Calculated properties

Within r²SCAN shifted to the HSE06 gap, SrAg$_6$F$_8$ (space group R$\bar{3}$) is found to have a calculated onset–gap separation (E$_{onset}$ − E$_{gap}$) of 0.40 eV, a direct absorption onset at α = 10 μm⁻¹ of 4.30 eV, a coefficient of direct absorption for 589 nm light of 0.00 per μm and a theoretical maximum power conversion efficiency of a 0.5 μm thick solar cell from direct absorption of 6.8 %. MgNi2O4 (space group P-1) was studied in r²SCAN+U shifted to the HSE06 gap, where its calculated onset–gap separation (E$_{onset}$ − E$_{gap}$) equals 0.06 eV, its direct absorption onset at α = 10 μm⁻¹ equals 2.70 eV, its coefficient of direct absorption for 589 nm light equals 2.3 per μm and its theoretical maximum power conversion efficiency of a 0.5 μm thick solar cell from direct absorption equals 19.9 %. ZnScAlS$_4$ (space group Imma) was studied in r²SCAN shifted to the HSE06 gap, where its calculated onset–gap separation (E$_{onset}$ − E$_{gap}$) equals 0.58 eV, its direct absorption onset at α = 10 μm⁻¹ equals 3.53 eV, its coefficient of direct absorption for 589 nm light equals 0.00 per μm and its theoretical maximum power conversion efficiency of a 0.5 μm thick solar cell from direct absorption equals 9.3 %. Within r²SCAN+rVV10 shifted to the HSE06 gap, K2PbHfTe4 (space group P2/m) is found to have a calculated onset–gap separation (E$_{onset}$ − E$_{gap}$) of 0.40 eV, a direct absorption onset at α = 10 μm⁻¹ of 2.08 eV, a coefficient of direct absorption for 589 nm light of 12 per μm and a theoretical maximum power conversion efficiency of a 0.5 μm thick solar cell from direct absorption of 19.9 %. Within r²SCAN shifted to the HSE06 gap, CsLiRuF$_6$ (space group P312) is found to have a calculated onset–gap separation (E$_{onset}$ − E$_{gap}$) of 0.03 eV, a direct absorption onset at α = 10 μm⁻¹ of 6.50 eV, a coefficient of direct absorption for 589 nm light of 0.00 per μm and a theoretical maximum power conversion efficiency of a 0.5 μm thick solar cell from direct absorption of 2.3 %. Within r²SCAN+rVV10 shifted to the HSE06 gap, TlZnRuCl6 (space group P312) is found to have a calculated onset–gap separation (E$_{onset}$ − E$_{gap}$) of 0.00 eV, a direct absorption onset at α = 10 μm⁻¹ of 2.10 eV, a coefficient of direct absorption for 589 nm light of 10 per μm and a theoretical maximum power conversion efficiency of a 0.5 μm thick solar cell from direct absorption of 19.9 %. PbHgI2 (space group R3m) was studied in r²SCAN shifted to the HSE06 gap+SOC, where its calculated onset–gap separation (E$_{onset}$ − E$_{gap}$) equals 0.12 eV, its direct absorption onset at α = 10 μm⁻¹ equals 2.55 eV, its coefficient of direct absorption for 589 nm light equals 3.1 per μm and its theoretical maximum power conversion efficiency of a 0.5 μm thick solar cell from direct absorption equals 26.7 %. C$_{12}$H$_8$B$_2$I$_2$ (space group C2/m) was studied in r²SCAN+rVV10 shifted to the HSE06 gap, where its calculated onset–gap separation (E$_{onset}$ − E$_{gap}$) equals 0.12 eV, its direct absorption onset at α = 10 μm⁻¹ equals 2.67 eV, its coefficient of direct absorption for 589 nm light equals 0.00 per μm and its theoretical maximum power conversion efficiency of a 0.5 μm thick solar cell from direct absorption equals 12.1 %. BaPdNp$_2$S$_4$ (space group Cmcm) was studied in r²SCAN shifted to the HSE06 gap, where its calculated onset–gap separation (E$_{onset}$ − E$_{gap}$) equals 0.28 eV, its direct absorption onset at α = 10 μm⁻¹ equals 2.06 eV, its coefficient of direct absorption for 589 nm light equals 13 per μm and its theoretical maximum power conversion efficiency of a 0.5 μm thick solar cell from direct absorption equals 18.7 %. Within r²SCAN shifted to the HSE06 gap+SOC, Ag3IrF6 (space group P21/c) is found to have a calculated onset–gap separation (E$_{onset}$ − E$_{gap}$) of 0.08 eV, a direct absorption onset at α = 10 μm⁻¹ of 4.90 eV, a coefficient of direct absorption for 589 nm light of 1.2 per μm and a theoretical maximum power conversion efficiency of a 0.5 μm thick solar cell from direct absorption of 19.5 %. In$_2$CrWO$_8$ (space group Cmmm) was studied in r²SCAN+U shifted to the HSE06 gap, where its calculated onset–gap separation (E$_{onset}$ − E$_{gap}$) equals 0.69 eV, its direct absorption onset at α = 10 μm⁻¹ equals 3.26 eV, its coefficient of direct absorption for 589 nm light equals 0.00 per μm and its theoretical maximum power conversion efficiency of a 0.5 μm thick solar cell from direct absorption equals 5.5 %. Cs$_2$VCl$_6$ (space group I4/mmm) was studied in r²SCAN+U+rVV10 shifted to the HSE06 gap, where its calculated onset–gap separation (E$_{onset}$ − E$_{gap}$) equals 0.29 eV, its direct absorption onset at α = 10 μm⁻¹ equals 3.28 eV, its coefficient of direct absorption for 589 nm light equals 0.00 per μm and its theoretical maximum power conversion efficiency of a 0.5 μm thick solar cell from direct absorption equals 5.8 %. Mn$_2$Fe$_5$Si$_8$O$_{24}$ (space group Pnnm) was studied in r²SCAN+U shifted to the HSE06 gap, where its calculated onset–gap separation (E$_{onset}$ − E$_{gap}$) equals 0.11 eV, its direct absorption onset at α = 10 μm⁻¹ equals 4.66 eV, its coefficient of direct absorption for 589 nm light equals 0.00 per μm and its theoretical maximum power conversion efficiency of a 0.5 μm thick solar cell from direct absorption equals 14.0 %. Within r²SCAN shifted to the HSE06 gap, Cu2RhTeO6 (space group P-1) is found to have a calculated onset–gap separation (E$_{onset}$ − E$_{gap}$) of 0.00 eV, a direct absorption onset at α = 10 μm⁻¹ of 1.59 eV, a coefficient of direct absorption for 589 nm light of 11 per μm and a theoretical maximum power conversion efficiency of a 0.5 μm thick solar cell from direct absorption of 32.0 %. CsBiHg$_2$S$_4$ (space group I222) was studied in r²SCAN+rVV10 shifted to the HSE06 gap, where its calculated onset–gap separation (E$_{onset}$ − E$_{gap}$) equals 0.10 eV, its direct absorption onset at α = 10 μm⁻¹ equals 2.60 eV, its coefficient of direct absorption for 589 nm light equals 0.00 per μm and its theoretical maximum power conversion efficiency of a 0.5 μm thick solar cell from direct absorption equals 18.1 %. Cs$_2$Mg$_3$GeAs$_4$ (space group C222) was studied in r²SCAN+rVV10 shifted to the HSE06 gap, where its calculated onset–gap separation (E$_{onset}$ − E$_{gap}$) equals 0.16 eV, its direct absorption onset at α = 10 μm⁻¹ equals 2.09 eV, its coefficient of direct absorption for 589 nm light equals 10 per μm and its theoretical maximum power conversion efficiency of a 0.5 μm thick solar cell from direct absorption equals 28.1 %. Cs$_2$CePm$_2$Se$_6$ (space group C2/m) was studied in r²SCAN+rVV10 shifted to the HSE06 gap (remark: 4f levels left out), where its calculated onset–gap separation (E$_{onset}$ − E$_{gap}$) equals 0.18 eV, its direct absorption onset at α = 10 μm⁻¹ equals 2.58 eV, its coefficient of direct absorption for 589 nm light equals 0.00 per μm and its theoretical maximum power conversion efficiency of a 0.5 μm thick solar cell from direct absorption equals 16.0 %. Within r²SCAN+U+rVV10 shifted to the HSE06 gap, Tl2TiCl5 (space group Pmmm) is found to have a calculated onset–gap separation (E$_{onset}$ − E$_{gap}$) of 1.54 eV, a direct absorption onset at α = 10 μm⁻¹ of 4.41 eV, a coefficient of direct absorption for 589 nm light of 0.00 per μm and a theoretical maximum power conversion efficiency of a 0.5 μm thick solar cell from direct absorption of 0.2 %. Within r²SCAN+rVV10 shifted to the HSE06 gap, AgPb$_5$Br$_{12}$ (space group C2/m) is found to have a calculated onset–gap separation (E$_{onset}$ − E$_{gap}$) of 0.00 eV, a direct absorption onset at α = 10 μm⁻¹ of 4.30 eV, a coefficient of direct absorption for 589 nm light of 3.2 per μm and a theoretical maximum power conversion efficiency of a 0.5 μm thick solar cell from direct absorption of 27.8 %. Within r²SCAN shifted to the HSE06 gap, Zr$_2$Ni$_2$InSb (space group Pm) is found to have a calculated onset–gap separation (E$_{onset}$ − E$_{gap}$) of 0.16 eV, a direct absorption onset at α = 10 μm⁻¹ of 1.19 eV, a coefficient of direct absorption for 589 nm light of 43 per μm and a theoretical maximum power conversion efficiency of a 0.5 μm thick solar cell from direct absorption of 7.1 %. Tl$_2$HI$_2$ (space group C2/m) was studied in r²SCAN+rVV10 shifted to the HSE06 gap, where its calculated onset–gap separation (E$_{onset}$ − E$_{gap}$) equals 0.14 eV, its direct absorption onset at α = 10 μm⁻¹ equals 3.14 eV, its coefficient of direct absorption for 589 nm light equals 0.00 per μm and its theoretical maximum power conversion efficiency of a 0.5 μm thick solar cell from direct absorption equals 8.7 %. Within r²SCAN shifted to the HSE06 gap+SOC, NaScTe$_2$ (space group R$\bar{3}$m) is found to have a calculated onset–gap separation (E$_{onset}$ − E$_{gap}$) of 0.73 eV, a direct absorption onset at α = 10 μm⁻¹ of 2.24 eV, a coefficient of direct absorption for 589 nm light of 6.7 per μm and a theoretical maximum power conversion efficiency of a 0.5 μm thick solar cell from direct absorption of 13.2 %. Within r²SCAN+rVV10 shifted to the HSE06 gap, K$_2$ThSnS$_4$ (space group P2/m) is found to have a calculated onset–gap separation (E$_{onset}$ − E$_{gap}$) of 0.90 eV, a direct absorption onset at α = 10 μm⁻¹ of 3.11 eV, a coefficient of direct absorption for 589 nm light of 0.00 per μm and a theoretical maximum power conversion efficiency of a 0.5 μm thick solar cell from direct absorption of 5.4 %. LiCuMg2O4 (space group C2/c) was studied in r²SCAN shifted to the HSE06 gap, where its calculated onset–gap separation (E$_{onset}$ − E$_{gap}$) equals 0.44 eV, its direct absorption onset at α = 10 μm⁻¹ equals 2.97 eV, its coefficient of direct absorption for 589 nm light equals 0.12 per μm and its theoretical maximum power conversion efficiency of a 0.5 μm thick solar cell from direct absorption equals 13.9 %.